First-principles data

formula	symmetry	functional	rms Fermi velocity [×10⁶ m/s]	logarithmic average phonon frequency ω<sub>log</sub> [meV]	coupling-weighted RMS phonon energy [meV]	λ⟨ω²⟩ [meV²]	phonon energy at which the cumulative electron-phonon coupling λ(ω) reaches half its total [meV]	maximum phonon energy [meV]
Pt<sub>3</sub>Ta	Pmmn	PBEsol with spin–orbit coupling	0.33	13	15	81	14	23